| compound | space group | functional | formation energy [eV atom⁻¹] |
|---|---|---|---|
| CaMgGe | P4/nmm | DFT (r2SCAN) | -0.64 |
| Rb4Mg3H10 | I4/mmm | DFT (r2SCAN) | -0.33 |
| V2Rh3Pt4 | C2/m | DFT (r2SCAN) | -0.41 |
| Ti2CoCu | Fm-3m | DFT (r2SCAN) | -0.21 |
| Sc2Mg2PdPt2Zn | P-4m2 | DFT (r2SCAN) | -0.88 |
| YSc3Al8 | R3m | DFT (r2SCAN) | -0.54 |
| Ba2PdSb2 | C2/m | r2SCAN+rVV10 | -1.08 |
| BaMgAs2 | Fmm2 | r2SCAN+rVV10 | -1.05 |
| Ba2Au4Ga3Si | P-4m2 | DFT (r2SCAN) | -0.58 |
| Mg2Pd5Pt4 | P-1 | DFT (r2SCAN) | -0.40 |
| LaCoZn3 | P21/m | DFT (r2SCAN) | -0.17 |
| MgNb5Rh6 | P2/m | DFT (r2SCAN) | -0.43 |